Relaxed structures from a DFT study of a Ga vacancy near the interface of pseudomorphic Al0.5Ga0.5N on GaN(0001)

They can include metastable forms and reference structures, such as a clean host or a free molecule. Learned potentials proposed many of the starting structures, and made any amorphous part.

A periodic cell (Al80Ga239N320, charge +3), relaxed in HSE06:
639
Lattice="12.7344 11.0283 0 -12.7344 11.0283 0 0 0 25.6158" pbc="T T T"
N 0 1.847 0.725
N -4.781 4.604 0.679
N -1.594 4.606 0.725
N 1.587 4.601 0.683
N 4.778 4.6 0.717
N -6.372 7.363 0.678
N -3.188 7.366 0.722
N -0.007 7.359 0.681
N 3.182 7.359 0.729
N 6.363 7.358 0.688
N -11.142 10.117 0.722
N -7.964 10.119 0.675
N -4.78 10.13 0.7
N -1.6 10.116 0.68
N 1.589 10.116 0.728
N 4.77 10.114 0.683
N 7.959 10.117 0.728
N 11.139 10.115 0.682
N -9.553 12.87 0.678
N -6.371 12.874 0.685
N -3.199 12.869 0.659
N -0.005 12.873 0.73
N 3.177 12.87 0.682
N 6.366 12.874 0.726
N 9.546 12.873 0.681
N -4.784 15.627 0.674
N -1.593 15.629 0.732
N 1.587 15.627 0.683
N 4.775 15.632 0.725
N -3.182 18.387 0.733
N -0.004 18.385 0.682
N 3.184 18.389 0.724
Ga -3.192 3.68 1.339
Ga 3.175 3.683 1.341
Ga -4.783 6.436 1.341
Ga 1.582 6.438 1.343
Ga -6.372 9.195 1.337
Ga -3.185 9.204 1.35
Ga -0.008 9.194 1.344
Ga 6.36 9.197 1.344
Ga -7.966 11.953 1.339
Ga -4.778 11.961 1.35
Ga -1.604 11.951 1.339
Ga 4.768 11.95 1.341
Ga 11.133 11.951 1.34
Ga -3.193 14.707 1.338
Ga 3.177 14.706 1.341
Ga -4.783 17.467 1.344
Ga 1.584 17.463 1.341
Ga -0.009 20.222 1.341
Ga -0.001 3.687 1.354
Ga -1.591 6.445 1.353
Ga 4.778 6.444 1.355
Ga -9.552 9.198 1.355
Ga 3.186 9.2 1.356
Ga 9.553 9.202 1.357
Ga -11.145 11.955 1.355
Ga 1.595 11.955 1.357
Ga 7.961 11.957 1.353
Ga -6.366 14.714 1.351
Ga 0.005 14.713 1.361
Ga 6.37 14.713 1.352
Ga -1.587 17.472 1.361
Ga 4.778 17.469 1.353
N -3.188 3.68 3.295
N -0.001 3.682 3.304
N 3.181 3.679 3.294
N -4.78 6.438 3.295
N -1.594 6.441 3.304
N 1.587 6.437 3.297
N 4.775 6.435 3.305
N -9.549 9.197 3.303
N -6.369 9.197 3.291
N -3.189 9.2 3.3
N -0.007 9.195 3.299
N 3.182 9.194 3.307
N 6.363 9.192 3.299
N 9.55 9.194 3.307
N 4.771 11.949 3.297
N -11.141 11.953 3.303
N -7.959 11.952 3.29
N -4.78 11.955 3.297
N -1.601 11.952 3.294
N 1.589 11.952 3.307
N 7.959 11.952 3.304
N 11.139 11.95 3.296
N -6.367 14.705 3.299
N -3.19 14.704 3.293
N -0.002 14.708 3.309
N 3.18 14.707 3.296
N 6.367 14.71 3.303
N -4.78 17.46 3.298
N -1.592 17.465 3.309
N 1.588 17.464 3.296
N 4.776 17.468 3.303
N -0.003 20.221 3.296
Ga -0.004 1.842 3.934
Ga -4.777 4.599 3.936
Ga -1.596 4.599 3.934
Ga 1.589 4.6 3.938
Ga 4.773 4.598 3.937
Ga -6.368 7.358 3.937
Ga -3.188 7.358 3.935
Ga -0.002 7.356 3.939
Ga 3.18 7.355 3.937
Ga 6.366 7.356 3.94
Ga -11.146 10.113 3.935
Ga -7.959 10.115 3.938
Ga -4.78 10.115 3.938
Ga -1.596 10.115 3.94
Ga 1.588 10.111 3.937
Ga 4.774 10.113 3.94
Ga 7.956 10.113 3.937
Ga 11.141 10.114 3.938
Ga -9.552 12.871 3.938
Ga -6.371 12.87 3.941
Ga -3.187 12.871 3.942
Ga -0.005 12.868 3.938
Ga 3.183 12.87 3.938
Ga 6.364 12.869 3.934
Ga 9.549 12.871 3.937
Ga -4.777 15.626 3.941
Ga -1.596 15.625 3.938
Ga 1.592 15.627 3.939
Ga 4.773 15.626 3.933
Ga -3.187 18.383 3.938
Ga -0.001 18.384 3.939
Ga 3.181 18.383 3.934
N -0.001 1.839 5.891
N -4.777 4.597 5.891
N -1.593 4.596 5.891
N 1.592 4.596 5.893
N 4.776 4.593 5.894
N -6.368 7.357 5.893
N -3.186 7.356 5.893
N -0.001 7.353 5.895
N 3.183 7.351 5.893
N 6.366 7.351 5.895
N -11.145 10.11 5.89
N -7.958 10.113 5.895
N -4.778 10.114 5.896
N -1.596 10.111 5.898
N 1.59 10.108 5.894
N 4.774 10.109 5.895
N 7.957 10.109 5.893
N 11.141 10.11 5.893
N -9.549 12.867 5.894
N -6.368 12.866 5.898
N -3.188 12.866 5.899
N -0.005 12.865 5.896
N 3.181 12.866 5.894
N 6.365 12.866 5.891
N 9.549 12.867 5.892
N -4.778 15.621 5.899
N -1.597 15.622 5.896
N 1.59 15.624 5.894
N 4.773 15.624 5.89
N -3.187 18.38 5.894
N -0.002 18.381 5.894
N 3.181 18.382 5.89
Ga -3.185 3.676 6.524
Ga -0.002 3.677 6.525
Ga 3.182 3.677 6.527
Ga -4.777 6.433 6.523
Ga -1.593 6.433 6.525
Ga 1.591 6.433 6.527
Ga 4.774 6.433 6.528
Ga -9.554 9.19 6.523
Ga -6.367 9.192 6.53
Ga -3.187 9.191 6.531
Ga -0.001 9.19 6.526
Ga 3.183 9.189 6.527
Ga 6.366 9.19 6.528
Ga 9.548 9.191 6.527
Ga -11.145 11.948 6.524
Ga -7.96 11.949 6.532
Ga -4.778 11.948 6.536
Ga -1.595 11.949 6.533
Ga 1.59 11.946 6.526
Ga 4.775 11.947 6.525
Ga 7.957 11.947 6.525
Ga 11.141 11.948 6.525
Ga -6.37 14.704 6.534
Ga -3.186 14.703 6.534
Ga -0.002 14.704 6.526
Ga 3.183 14.704 6.524
Ga 6.366 14.704 6.523
Ga -4.777 17.462 6.529
Ga -1.595 17.462 6.527
Ga 1.59 17.462 6.525
Ga 4.773 17.461 6.522
Ga -0.002 20.219 6.525
N -3.183 3.673 8.481
N 0 3.674 8.485
N 3.183 3.675 8.484
N -4.776 6.429 8.481
N -1.592 6.43 8.485
N 1.593 6.43 8.486
N 4.775 6.429 8.489
N -9.553 9.188 8.482
N -6.365 9.19 8.493
N -3.189 9.19 8.497
N 0 9.187 8.485
N 3.183 9.185 8.488
N 6.366 9.185 8.486
N 9.549 9.187 8.487
N -11.144 11.946 8.484
N -7.957 11.948 8.495
N -4.777 11.945 8.505
N -1.598 11.948 8.497
N 1.59 11.943 8.486
N 4.775 11.943 8.483
N 7.958 11.944 8.484
N 11.142 11.945 8.482
N -6.368 14.698 8.5
N -3.186 14.697 8.498
N -0.002 14.702 8.487
N 3.183 14.701 8.482
N 6.366 14.701 8.483
N -4.777 17.458 8.488
N -1.595 17.459 8.488
N 1.59 17.459 8.482
N 4.773 17.458 8.482
N -0.002 20.217 8.482
Ga -0.004 1.835 9.115
Ga -4.775 4.59 9.11
Ga -1.593 4.59 9.114
Ga 1.592 4.593 9.117
Ga 4.77 4.594 9.12
Ga -6.367 7.345 9.107
Ga -3.185 7.343 9.112
Ga 0.002 7.348 9.114
Ga 3.183 7.348 9.12
Ga 6.367 7.35 9.12
Ga -11.147 10.107 9.113
Ga -7.964 10.105 9.109
Ga -4.778 10.108 9.13
Ga -1.588 10.105 9.112
Ga 1.592 10.104 9.116
Ga 4.776 10.106 9.115
Ga 7.957 10.106 9.117
Ga 11.142 10.108 9.112
Ga -9.556 12.868 9.113
Ga -6.368 12.862 9.133
Ga -3.186 12.864 9.133
Ga 0.002 12.864 9.114
Ga 3.186 12.863 9.111
Ga 6.366 12.862 9.114
Ga 9.55 12.863 9.111
Ga -4.776 15.625 9.118
Ga -1.591 15.622 9.117
Ga 1.594 15.622 9.111
Ga 4.774 15.618 9.112
Ga -3.187 18.378 9.119
Ga 0 18.38 9.111
Ga 3.181 18.376 9.112
N -0.005 1.832 11.076
N -4.773 4.589 11.07
N -1.593 4.586 11.077
N 1.597 4.59 11.078
N 4.771 4.589 11.084
N -6.366 7.342 11.068
N -3.185 7.34 11.076
N 0.005 7.345 11.075
N 3.184 7.342 11.086
N 6.368 7.345 11.084
N -11.148 10.104 11.074
N -7.963 10.102 11.069
N -4.778 10.11 11.118
N -1.584 10.103 11.075
N 1.592 10.1 11.08
N 4.778 10.103 11.075
N 7.955 10.101 11.079
N 11.143 10.106 11.071
N -9.554 12.867 11.073
N -6.364 12.856 11.12
N -3.19 12.859 11.12
N 0.002 12.86 11.079
N 3.188 12.86 11.071
N 6.365 12.858 11.075
N 9.552 12.862 11.07
N -4.774 15.623 11.082
N -1.593 15.618 11.082
N 1.595 15.619 11.071
N 4.773 15.614 11.074
N -3.189 18.373 11.084
N 0.002 18.379 11.071
N 3.18 18.372 11.074
Ga -3.185 3.667 11.708
Ga 0.003 3.67 11.701
Ga 3.182 3.671 11.721
Ga -4.778 6.42 11.705
Ga -1.585 6.422 11.697
Ga 1.593 6.424 11.716
Ga 4.777 6.427 11.713
Ga -9.56 9.182 11.696
Ga -6.387 9.17 11.694
Ga -3.168 9.172 11.686
Ga 0.007 9.178 11.71
Ga 3.19 9.183 11.703
Ga 6.365 9.184 11.714
Ga 9.552 9.189 11.7
Ga -11.148 11.943 11.699
Ga -7.982 11.933 11.699
Ga -4.777 11.942 11.736
Ga -1.577 11.934 11.703
Ga 1.601 11.94 11.696
Ga 4.776 11.939 11.709
Ga 7.961 11.943 11.698
Ga 11.138 11.941 11.709
Ga -6.369 14.715 11.7
Ga -3.185 14.717 11.711
Ga 0.007 14.702 11.697
Ga 3.183 14.695 11.706
Ga 6.369 14.697 11.696
Ga -4.778 17.459 11.722
Ga -1.588 17.464 11.698
Ga 1.588 17.455 11.707
Ga 4.772 17.451 11.693
Ga -0.005 20.215 11.709
N -3.211 3.651 13.679
N 0.037 3.686 13.66
N 3.165 3.654 13.699
N -4.804 6.405 13.68
N -1.553 6.437 13.658
N 1.568 6.407 13.689
N 4.809 6.435 13.681
N -6.417 9.144 13.669
N -9.529 9.197 13.652
N -3.133 9.182 13.651
N -0.024 9.162 13.684
N 3.219 9.195 13.663
N 6.339 9.162 13.687
N 9.58 9.202 13.659
N -8.017 11.913 13.669
N -1.6 11.919 13.68
N 4.749 11.919 13.68
N 11.11 11.924 13.679
N -11.12 11.958 13.655
N 1.632 11.953 13.657
N 7.99 11.957 13.656
N -6.339 14.73 13.665
N -3.209 14.702 13.692
N 0.034 14.716 13.659
N 3.154 14.675 13.677
N 6.399 14.713 13.654
N -4.805 17.432 13.702
N 1.559 17.436 13.677
N -1.559 17.481 13.659
N 4.799 17.463 13.652
N -0.032 20.198 13.679
N -4.748 11.953 13.838
Al -6.379 7.318 14.25
Ga -4.777 9.995 14.205
Ga -6.469 12.901 14.231
Al -3.11 12.901 14.215
Ga -0.003 1.831 14.272
Al -4.775 4.579 14.254
Ga -1.585 4.58 14.269
Al 1.594 4.586 14.266
Ga 4.779 4.593 14.308
Ga -3.171 7.319 14.265
Al 0.007 7.339 14.258
Ga 3.189 7.344 14.281
Al 6.366 7.347 14.269
Ga -11.145 10.106 14.271
Al -7.979 10.093 14.257
Al -1.578 10.094 14.252
Ga 1.604 10.098 14.269
Al 4.779 10.1 14.26
Ga 7.961 10.106 14.271
Al 11.141 10.106 14.257
Al -9.574 12.857 14.27
Ga 0.03 12.864 14.265
Al 3.192 12.856 14.254
Ga 6.372 12.858 14.268
Al 9.548 12.858 14.256
Al -4.781 15.62 14.28
Ga -1.57 15.639 14.266
Al 1.599 15.618 14.253
Ga 4.778 15.608 14.264
Ga -3.179 18.383 14.271
Al 0.004 18.382 14.254
Ga 3.182 18.372 14.265
N -7.995 10.069 16.145
Al -4.783 11.928 16.104
N 0.023 1.851 16.231
N -4.807 4.568 16.155
N -1.56 4.605 16.231
N 1.57 4.568 16.168
N -6.402 7.314 16.151
N -0.026 7.325 16.16
N 3.228 7.345 16.248
N 6.337 7.321 16.171
N -3.152 7.36 16.233
N -11.114 10.121 16.233
N -4.75 10.087 16.216
N -1.623 10.085 16.159
N 1.627 10.111 16.234
N 4.746 10.08 16.16
N 7.986 10.12 16.233
N 11.109 10.087 16.156
N -9.589 12.84 16.157
N 3.157 12.837 16.153
N 9.515 12.843 16.155
N -6.362 12.856 16.223
N -3.185 12.858 16.152
N 0.038 12.875 16.233
N 6.396 12.875 16.229
N -4.816 15.575 16.207
N -1.551 15.642 16.235
N 1.565 15.597 16.153
N 4.805 15.625 16.226
N -3.155 18.391 16.236
N -0.028 18.362 16.153
N 3.21 18.384 16.226
N 4.849 4.566 16.305
Ga 3.175 3.646 16.81
Ga -3.191 3.662 16.794
Al 0.006 3.671 16.792
Ga -4.786 6.411 16.786
Al -1.579 6.423 16.784
Ga 1.591 6.416 16.802
Al 4.796 6.412 16.813
Al -9.556 9.178 16.794
Ga -6.405 9.161 16.762
Al -3.171 9.178 16.765
Ga 0.004 9.171 16.793
Al 3.2 9.177 16.794
Ga 6.361 9.182 16.801
Al 9.556 9.197 16.79
Al -11.145 11.946 16.799
Ga -1.577 11.929 16.77
Al 1.614 11.936 16.782
Ga 4.773 11.933 16.795
Al 7.963 11.946 16.791
Ga 11.129 11.94 16.795
Al -6.333 14.621 16.841
Ga -3.17 14.716 16.778
Al 0.021 14.704 16.782
Ga 3.18 14.687 16.791
Al 6.373 14.696 16.789
Ga 1.582 17.45 16.791
Al 4.769 17.444 16.781
Ga -4.782 17.462 16.794
Al -1.578 17.477 16.784
Ga -0.01 20.216 16.795
Ga -7.995 11.909 16.878
N 0.031 3.699 18.69
N -1.549 6.45 18.684
N 4.835 6.409 18.714
N -6.436 9.13 18.737
N -9.542 9.159 18.691
N -3.152 9.218 18.675
N 3.225 9.194 18.692
N 9.582 9.22 18.688
N -8.134 11.84 18.744
N -1.611 11.932 18.743
N 1.645 11.95 18.682
N -11.159 11.971 18.695
N 7.987 11.966 18.688
N 0.046 14.717 18.686
N 6.401 14.717 18.687
N -1.549 17.51 18.684
N 4.79 17.45 18.68
N 3.154 3.646 18.777
N -3.217 3.66 18.757
N -4.811 6.413 18.756
N 1.565 6.411 18.765
N -0.038 9.174 18.758
N 6.335 9.165 18.763
N 4.749 11.92 18.757
N 11.092 11.933 18.756
N -3.165 14.742 18.755
N 3.153 14.671 18.755
N 1.547 17.427 18.755
N -4.801 17.454 18.76
N -0.037 20.207 18.758
N -6.24 14.569 18.895
Ga -0.019 1.845 19.323
Al -4.784 4.578 19.325
Ga -1.585 4.588 19.328
Al 1.577 4.587 19.332
Al -6.412 7.283 19.319
Ga -3.157 7.295 19.325
Al 0.001 7.346 19.328
Ga 3.195 7.347 19.333
Al 6.364 7.356 19.342
Ga -11.137 10.119 19.312
Al -8.015 10.122 19.293
Al -1.585 10.105 19.334
Ga 1.611 10.099 19.329
Al 4.773 10.103 19.33
Ga 7.964 10.12 19.331
Al 11.135 10.118 19.325
Al -9.562 12.823 19.294
Ga 0.088 12.875 19.328
Al 3.197 12.854 19.327
Ga 6.376 12.865 19.329
Al 9.535 12.864 19.326
Al 1.606 15.617 19.326
Ga 4.781 15.603 19.327
Ga -1.501 15.703 19.333
Ga -3.159 18.421 19.331
Al 0.009 18.398 19.326
Ga 3.175 18.359 19.321
Ga 4.731 4.584 19.388
Ga -4.802 9.733 19.403
Al -2.845 13.085 19.434
Al -4.671 15.706 19.38
N -5.839 13.389 19.548
N -5.986 13.28 20.797
N -4.815 4.584 21.218
N 1.548 4.583 21.226
N -6.407 7.341 21.212
N -0.041 7.339 21.219
N 6.333 7.348 21.233
N -8.015 10.052 21.209
N -1.627 10.101 21.217
N 4.737 10.096 21.223
N 11.109 10.106 21.22
N -4.759 10.155 21.242
N 3.152 12.848 21.219
N -9.636 12.868 21.215
N -3.151 12.882 21.212
N 9.504 12.857 21.22
N 1.563 15.6 21.218
N -4.748 15.698 21.243
N -0.026 18.37 21.219
N -0.002 1.875 21.289
N -1.572 4.627 21.288
N 4.772 4.657 21.318
N -3.162 7.388 21.279
N 3.204 7.386 21.292
N -11.114 10.135 21.289
N 1.619 10.133 21.288
N 7.989 10.137 21.292
N 0.045 12.89 21.283
N 6.394 12.889 21.29
N 4.807 15.639 21.288
N -1.537 15.661 21.289
N -3.132 18.431 21.29
N 3.208 18.373 21.286
Al -4.682 11.968 21.77
Al -6.349 14.922 21.849
Ga -3.2 3.676 21.864
Al -0.011 3.693 21.867
Ga 3.144 3.689 21.886
Ga -4.79 6.423 21.864
Al -1.588 6.442 21.866
Ga 1.576 6.437 21.867
Al 4.765 6.49 21.881
Al -9.594 9.14 21.859
Ga -6.416 9.167 21.884
Al -3.15 9.192 21.875
Ga 0.002 9.181 21.867
Al 3.187 9.207 21.868
Ga 6.355 9.21 21.87
Al 9.562 9.223 21.869
Ga -8.309 11.762 21.921
Ga -1.54 11.928 21.893
Ga 4.769 11.947 21.866
Al -11.213 11.956 21.86
Al 1.615 11.952 21.87
Al 7.959 11.96 21.866
Ga 11.111 11.955 21.866
Al 0.025 14.715 21.874
Ga 3.18 14.697 21.866
Al 6.372 14.707 21.865
Ga -3.159 14.77 21.906
Ga 1.575 17.445 21.867
Ga -4.76 17.547 21.891
Al -1.572 17.494 21.874
Al 4.774 17.452 21.866
Ga -0.02 20.222 21.863
N -4.764 12.001 23.648
N -9.519 9.216 23.748
N -3.16 9.232 23.748
N -6.329 14.735 23.707
N -3.221 3.666 23.819
N 0.029 3.709 23.759
N 3.143 3.668 23.827
N -4.812 6.424 23.814
N 1.553 6.425 23.821
N -1.565 6.469 23.755
N 4.809 6.469 23.766
N -6.402 9.182 23.812
N -0.041 9.181 23.817
N 3.214 9.22 23.76
N 6.331 9.183 23.824
N 9.585 9.222 23.761
N -8 11.936 23.782
N -1.63 11.937 23.822
N 4.738 11.935 23.821
N 11.103 11.937 23.821
N -11.114 11.976 23.75
N 1.623 11.975 23.759
N 7.991 11.976 23.759
N -3.213 14.701 23.826
N 0.035 14.73 23.76
N 3.149 14.69 23.82
N 6.401 14.732 23.757
N 1.555 17.446 23.821
N -4.808 17.463 23.832
N -1.557 17.491 23.762
N 4.811 17.489 23.755
N -0.036 20.207 23.818
Ga -0.01 1.854 24.396
Al -4.782 4.597 24.401
Ga -1.595 4.608 24.395
Al 1.574 4.609 24.408
Ga 4.769 4.618 24.393
Al -6.372 7.346 24.405
Ga -3.185 7.362 24.396
Al -0.01 7.359 24.404
Ga 3.18 7.37 24.402
Al 6.36 7.37 24.414
Ga -11.147 10.119 24.394
Al -7.97 10.091 24.413
Ga -4.777 10.133 24.375
Al -1.595 10.113 24.409
Ga 1.596 10.12 24.399
Al 4.769 10.117 24.405
Ga 7.963 10.125 24.398
Al 11.136 10.118 24.404
Al -9.585 12.889 24.414
Ga -6.364 12.893 24.363
Al -3.191 12.879 24.386
Ga 0.013 12.88 24.407
Al 3.181 12.87 24.405
Ga 6.37 12.876 24.395
Al 9.541 12.873 24.403
Al -4.775 15.645 24.404
Ga -1.571 15.644 24.41
Al 1.592 15.626 24.407
Ga 4.781 15.628 24.395
Ga -3.171 18.404 24.408
Al -0.002 18.388 24.406
Ga 3.186 18.381 24.396
